Simulation summary

DFT-HSE06 gives the V_O–W_Hf center in monoclinic HfO2 (charge -2, spin 1, on the O site with 3 Hf at a mean 2.08 Å, about C1 symmetry, nucleus: W with 4 O at 2.06 to 2.18 Å and 2 Hf at 2.75 to 2.77 Å, part of the defect and with the most spin) (remark: transition-metal guests' couplings missed their lab check; the ground state is unsure; much of the isotropic part may be the PAW potential's error; the PAW potential made test molecules' isotropic parts too large; the orbital term is left out, and may be large; the isotropic part lacks core polarization; in a test radical the isotropic part was over 25% off the all-electron value) a ¹⁸³W A-tensor principal component with the smallest absolute value of -52.4 MHz, a ¹⁸³W A-tensor principal component with the second-largest absolute value of -86.3 MHz and a ¹⁸³W hyperfine coupling Azz (principal component with the largest absolute value) of -96.9 MHz.